Simulation summary

1. ScF3(100) at its sixfold site, reaction Sc* + 3 F* + Si(CH3)3(OCH3)(g) → Sc vacancy + ScF2(OCH3)(g) + SiF(CH3)3(g) at a top Sc atom (originally bonded to 6 F), 1.62 nm² cell: r2SCAN+rVV10 (remark: this method missed its lab check on which materials etch; includes a rearrangement of the surface; the vacancy's form may be peculiar to r2SCAN+rVV10) ΔE_overall per atom removed 4.52 eV
2. solid SnF4 in I4/mmm, etch reaction SnF4(s) + 3 CF3COOH(g) → SnF(CF3COO)3(g) + 3 HF(g): rev-vdW-DF2//r2SCAN+rVV10 (remark: only r2SCAN+rVV10 has a lab check's verdict) ΔE_overall per atom removed 1.24 eV
3. 5-fold site on the GaF3(01-12) surface, reaction Ga* + 3 F* + NMe3(g) → Ga vacancy + GaF3(NMe3)(g) at a top Ga atom (originally bonded to 5 F), 2.01 nm² surface cell: RPBE//r2SCAN+rVV10 (remark: not checked against measurements) ΔE_overall per atom removed 0.93 eV